DFT results

HfZr3Ta4N4 in I4mm / BEEF-vdW / average volume per atom: 14.6 Å³/atom
Nb2Ta2As5P3 in P1, #1 / SevenNet-0 (machine-learned potential) / average volume per atom: 17.7 Å³/atom